Calculated properties

Q: What does a mean-field microkinetic model on optB88-vdW//rev-vdW-DF2 (worse than guessing on published processes) give for thermal ALD of Ni on Ni(111) from Ni(EtCp)2, then HI, then H2 (doses: 10 Pa for 2 s then 100 Pa for 10 s then 100 Pa for 10 s, with 5 s purges) (remark: this model missed its lab check; the model has no sink for the precursor's carbon, so any that stays limits growth; no growth of Ni; that may be false, as this functional puts deposition too far uphill)?
A: The net Ni growth per cycle (200 °C) is 0.00 atoms/nm².

Q: What does a mean-field microkinetic model on r2SCAN+rVV10//rev-vdW-DF2 (worse than guessing on published processes) give for thermal ALD of NiSi on Ni/Si-terminated NiSi(010) (axes b < a < c) from Ni(iPr-amd)2, then SiHCl3, then H2 (doses: 10 Pa for 2 s then 100 Pa for 10 s then 100 Pa for 10 s, with 5 s purges, iPr-amd: N,N'-diisopropylacetamidinate) (remark: this model missed its lab check; growth from the precursor alone may be false; the precursor already loosens a ligand as it lands; the model has no sink for the precursor's carbon, so any that stays limits growth; some by-products' volatility is assumed; saturation is unsure, as dense layers rebuild the surface; self-limited growth, off the film's composition, with solid C favoured)?
A: The net Ni growth per cycle (400 °C) is 0.93 atoms/nm² and the net Si growth per cycle (400 °C) is 0.46 atoms/nm².